{"compound": "orthorhombic CoCu2DyO7Ra2", "space_group": "Pmmm", "method": "r2SCAN+U", "mean atomic volume [Å³/atom]": 14}